Ni2FeTe4 (#12), +1% (001) biaxial strain
functional: CHGNet 0.3.0 (machine-learned potential)
average volume per atom: 20 Å3/atom

Cs2ZnGeCl6 (Fm-3m)
functional: vdW-DF3-opt1
average volume per atom: 26 Å3/atom

RhCsF6 (#148)
functional: GAM
average volume per atom: 18 Å3/atom

PdAu4Sn (C2/m), +0.75% biaxial strain in the (010) plane
functional: r2SCAN meta-GGA
average volume per atom: 18 Å3/atom